Simulation summary

PBE predicts that orthorhombic YScInN₃ (space group No. 44) has a calculated smallest direct gap of 1.500 eV.